{"compound": "surface decomposition of MoI2* to MoI* + I* on the Si termination of Mo5Si3(110)", "method": "rev-vdW-DF2", "remark": "the barrier may be too low, as DFT didn't follow the whole path", "TS Mo···I distance (bond cleavage) [Å]": 4.02, "imaginary frequency of the transition state (magnitude, rigid slab) [cm^-1]": 25, "q_ads(TS), net Bader charge [e]": -0.54, "ΔZPE‡ (forward) [eV]": -0.01}